optB86b-vdW gives Ga4Sb3Se4 (space group P312, no. 149) an average volume per atom of 30 Å3/atom. DFT-r2SCAN gives KNb2O5 (potassium niobium oxide) (space group Pnma, no. 62) a maximum atomic magnetic moment μ_max of 0.19 μB, a saturation magnetisation μ_0M_s of 0.00 T and an energy of the lowest non-ferromagnetic order relative to the ferromagnetic state of -20 meV per magnetic atom. DFT-r2SCAN predicts that the La-Os-Pt-Al compound La2OsPtAl2 (space group Pmc2_1, no. 26) has an E_form of -0.7 eV per atom. DFT-PBEsol predicts that Rb2BeSiTe2Se2 (space group C2/c, no. 15) has a bulk elastic modulus of 15 GPa. DFT-r2SCAN predicts that Ba2SnAs4 (barium tin arsenide) (space group I-42d, no. 122) has a ρ_calc of 5.09 g/cc, a decomposition energy ΔEd (compound minus competing phases) of 58 meV per atom and a crystal binding energy relative to isolated atoms of 3.50 eV per atom. DFT-HSE06 gives K2Bi2Ti3O10 (potassium bismuth titanium oxide) (space group Aea2, no. 41) a theoretical Eg (direct) of 4.18 eV. DFT-r2SCAN predicts that La3Cu4Si4 (lanthanum copper silicide) (space group Immm, no. 71) has a net magnetic moment μ of 0.0 μB per atom. r2SCAN+U predicts that NaDyCu6O8 (sodium dysprosium copper oxide) (space group Pm-3, no. 200) (remark: 4f moments left out) has a net magnetic moment μ of 0.0 μB per atom. DFT-r2SCAN gives the Sm-Co-In compound SmCo2In (space group Pmma, no. 51) a ρ_calc of 8.49 g/cc, a decomposition energy ΔEd (compound minus competing phases) of 43 meV per atom and a total density of states (TDOS) at EF of 0.63 per eV per atom. DFT-r2SCAN gives NaLa2Zr2Ta3S10 (space group Cm, no. 8) a ρ_calc of 6.01 g/cc, a decomposition energy ΔEd (compound minus competing phases) of 89 meV per atom and a crystal binding energy relative to isolated atoms of 5.81 eV per atom. DFT-r2SCAN predicts that the (111) surface of V-Ni-Au-Zn compound VNi12AuZn2 (space group I4/mmm, no. 139) has a surface energy σ of 2.0 J/m^2. DFT-PBEsol gives the (211) surface of Zr4BN (space group Imma, no. 74) a surface energy σ of 2.1 J/m^2. DFT-r2SCAN gives the (11-20) surface of Hf3CoIrCuInSb2 (space group P3m1) (no spin) a work function of 4.1 eV. r2SCAN+U predicts that Ni5MnO6 (nickel manganese oxide) (space group P-3m1, no. 164) has an average volume per atom of 9 Å3/atom. r2SCANh gives HgIn14Ge6S28 (space group P1, no. 1) a theoretical bandgap of 1.8 eV. DFT-r2SCAN predicts that MgPt4Sn7 (space group P-43m) has an E_form of -0.5 eV per atom. r2SCAN+rVV10 predicts that the (0001) surface of NiZr19Br19 (space group R-3) (no spin) has a surface energy σ of 0.2 J/m^2. DFT-r2SCAN predicts that Sc5Sb3O12 (space group I-43m, no. 217) has a ρ_calc of 4.88 g/cc and a crystal binding energy relative to isolated atoms of 5.90 eV per atom. DFT-r2SCAN predicts that Zr4Ta4C7 (zirconium tantalum carbide) (space group I4/mmm, no. 139) has an E_form of -0.8 eV per atom. r2SCAN+rVV10 gives La3MnGaSe7 (space group P63) a G of 26 GPa and an elastic modulus (E) of 66 GPa. HSE06+D3 gives W3Se5S (space group Cmc2_1, no. 36) a theoretical bandgap of 1.2 eV. r2SCAN+U gives Rb3Mo2O8 (rubidium molybdenum oxide) (space group C2/c, no. 15) (remark: the magnetic order is undecided) a net magnetic moment μ of 0.1 μB per atom. DFT-r2SCAN predicts that Mg2ZnBeTe4 (magnesium zinc beryllium telluride) (space group I-4, no. 82) has a theoretical bandgap of 2.8 eV. DFT-PBEsol gives NaScZr2N4 (sodium scandium zirconium nitride) (space group R-3m, no. 166) an average volume per atom of 12 Å3/atom. DFT-r2SCAN gives Ga2HfO5 (gallium hafnium oxide) (space group Cmcm, no. 63) an E_form of -2.6 eV per atom. DFT-r2SCAN predicts that the (107) surface of Ba3Ca4H12BrCl (space group I4mm, no. 107) has a surface energy σ of 0.3 J/m^2. r2SCAN+U gives La10Mg5Ga2Ge3O29 (space group P1, no. 1) a bulk elastic modulus of 153 GPa. r2SCAN, with faces that a learned potential relaxed and DFT didn't gives Sm2NiSiF2 (space group P63/mmc) a 5 nm particle formation energy from slabs optimized with a machine learning potential rather than DFT of -2.240 eV per atom. r2SCAN+rVV10 gives AgCu9Be5Si5Te20 (space group I-4, no. 82) a decomposition energy ΔEd (compound minus competing phases) of 11 meV per atom. r2SCAN+rVV10 gives the (21-31) surface of Ge4TeSe3 (space group R3m, no. 160) (remark: perhaps lowered by a distortion) a surface energy σ of 0.4 J/m^2. DFT-r2SCAN gives ThMnAsN (space group P4/nmm, no. 129) a theoretical Eg (direct) of 1.12 eV. DFT-r2SCAN predicts that inverse Heusler Fe2NiGa has a G of 84 GPa and an elastic modulus (E) of 217 GPa.